Ag$_{4}$SrSe$_{2}$I$_{2}$ (P4/mmm, #123) / PBEsol / volume: 29.2 Å³/atom